Q: What does PBE+D3(BJ) give for Te substituting for As (next to 3 Mg and 1 Sn) in MgSnAs2 [R3m] (1 in 14) (remark: doubtful: it includes the strain energy of another functional's geometry)?
A: The substitution energy is -0.42 eV.